Crystal; Space group; System; Theory; Result
Sc3VRu4; P4/mmm; Hf substituting for Sc (14-fold site), 1 in 12; r²SCAN; N(E) within ~0.4 eV of EF 0.505 states/eV per atom
Ta3NbW4; Pmmm; -; r²SCAN; N(E) within ~0.4 eV of EF 0.736 states/eV per atom
La5Pd2Al; Fmmm; substitutional Zn impurity at the Al site (ZnAl), sublattice concentration 1/4; GGA-PBEsol; N(E) within ~0.4 eV of EF 1.158 states/eV per atom
CuAl5; P-6m2; neutral missing Al atom (VAl) (site 3 of 3), 24-site supercell; r²SCAN; N(E) within ~0.4 eV of EF 0.384 states/eV per atom
Ca2Pd4SnGe3; C222; Zn substituting for Ge (4-fold site), 1 in 9; DFT-LDA; N(E) within ~0.4 eV of EF 0.483 states/eV per atom
Ta2PdAl3; P63/mmc; neutral Al-on-Pd antisite, 36-atom cell; r²SCAN; N(E) within ~0.4 eV of EF 0.327 states/eV per atom
TaSiTe; P4/nmm; neutral Si on the Te site (SiTe), 24-site supercell; r²SCAN; N(E) within ~0.4 eV of EF 0.414 states/eV per atom
ZrMo2B4; C2/m; -; r²SCAN; N(E) within ~0.4 eV of EF 0.344 states/eV per atom
Ti2MoC2Si; P63mc; Zr substituting for Ti (3-fold site), 1 in 16; GGA-PBEsol; N(E) within ~0.4 eV of EF 0.369 states/eV per atom
Rh2B; Pnma; -; HISS+SOC; N(E) within ~0.4 eV of EF 0.467 states/eV per atom
VPd12Ag3; P4/mmm; neutral missing Ag atom (Va_Ag) (site 2 of 2), 32-site supercell; WC; N(E) within ~0.4 eV of EF 1.046 states/eV per atom
HfFeCo4; F-43m; substitutional Au impurity at the Co site (AuCo), sublattice concentration 1/16; DFT-LDA; "N(E) within ~0.4 eV of EF 1.344 states/eV per atom; spin polarisation near the Fermi level -58.59 %; net spin magnetisation per cell 27.61 Bohr magnetons; maximum site-projected spin moment 2.681 Bohr magnetons"